DFT results

| Compound | Space group | Case | Theory | Result |
|---|---|---|---|---|
| ordered Sr₀.₅Ca₀.₅Te(110) | P4/mmm | 12.9 Å film | DFT-LDA | ionization potential 4.80 eV |
| D011 nickel trialuminide(010) | - | 3.7 Å film | optB88-vdW | work function 3.97 eV |
| CGe₃Si₄ | P4̄3m | - | DFT (PBE) | density 3.820 g/cm³; mean distance to the nearest neighbour 2.169 Å; lattice constant a 5.299 Å; mean distance from Ge to its 4 nearest neighbours 2.394 Å; mean distance from C to its 4 nearest neighbours 2.034 Å |
| Al₅N₆Y | C2/m | - | r2SCAN meta-GGA | formation energy -1.40 eV per atom |
| vulcanite CuTe | Pmmn | sheet, 4 layers | r2SCAN+D3(BJ) | density of states within about 0.2 eV of the Fermi level 0.365 states/eV per atom |
| BiSb₅Se₃Te₆ | Cm | sheet, 2 layers | DFT-LDA | electron affinity 4.79 eV |
| In | I4/mmm | (100) surface, 7.7 Å film | r2SCAN meta-GGA | mean distance to the nearest neighbour 3.194 Å; distance between the film's outermost nuclei 5.543 Å; shortest distance between two atoms 3.150 Å |
| rhombohedral bismuth ferrite | R3c | neutral v_Bi, 30-atom cell | DFT (PBE) | computed gap between filled and empty levels 0.000 eV |
| Zn2Ge2AsP3 | C2 | - | SevenNet-l3i5 (machine-learned potential) | volume 21.2 Å³ per atom |
| CuAl3 | P4/mmm | (110) surface, 5.9 Å film | DFT (PBEsol) | surface energy 1.31 J/m² |
| InKSn | F4̄3m | - | DFT (PBE) | lattice constant a 7.488 Å |
| MgZn5O6 | P3m1 | - | r2SCAN meta-GGA | mean electron effective mass 0.22 electron masses |